{"compound": "third transition state in the aqueous cleavage of the Si-N bond of Si(NH2)2(OH)-N(SiH3)2 (a cluster model of silicon nitride) by HF with H3PO4", "system": "3 further explicit waters, etchant at 1 mol/L, its parts already together, associative path; at this point: Si-F forms and 2 H transfers", "method": "ωB97M-V/SMD//B3LYP-D4", "Wiberg bond index of the Si–N bond to the leaving group": 0.70, "IAO partial charge of the central Si [e]": 1.79, "leaving N atom charge (IAO) [e]": -1.33, "WBI(Si–F, forming)": 0.11}
{"compound": "alpha-cristobalite SiO2 (101) surface carrying 4.9 × 10¹⁴ single silanols/cm²", "system": "band of the O-C stretch of CH2 bonded to C and O (mixed with the rock of CH3 bonded to C; the 2nd highest in wavenumber of 3 such; one mode per cell) at the reacting site after the step O-H* + Hf(OEt)4 → O-Hf(OEt)3* + EtOH, cell area 1.6 nm²", "method": "r2SCAN+rVV10", "remark": "such values missed their lab check in r2SCAN+rVV10; the product may have lower forms", "harmonic frequency [1/cm]": 1128}
{"compound": "hydroxylated α-Al2O3(0001), with 15.3 bridging OH per nm²", "system": "reaction O-SiH2(NEt2)* + H2O → O-SiH2(OH)* + HNEt2 (co-reactant's ligand exchange; following O-H* + SiH2(NEt2)2 → O-SiH2(NEt2)* + HNEt2; the grafted Si is bonded to one O of the surface), 1.37 nm² cell", "method": "HSE06-D3(BJ)//r2SCAN+rVV10", "remark": "r2SCAN+rVV10 missed its lab check on barriers; a higher saddle may lie on the way", "activation energy from the adsorbed state [eV]": 1.86, "energy of the transition state with respect to the infinitely separated reactants [eV]": 1.22, "reverse barrier from the adsorbed products [eV]": 2.12}
{"compound": "a free-standing (111) film of 6 cation layers cut from polar orthorhombic (Pca21) Hf0.5Zr0.5O2", "system": "polar axis c, Hf and Zr in alternate planes, with 1 × (OH⁻ added on the positive face and H⁺ added on the negative face), doped with 1 Si for Hf per 45 Å² cell, dopants in the middle layers", "method": "one-shot HSE06 on r2SCAN+rVV10 orbitals and geometries", "remark": "not checked against measurements", "energy of solution of silicon from α-cristobalite, releasing monoclinic HfO2 [eV per Si]": 2.306}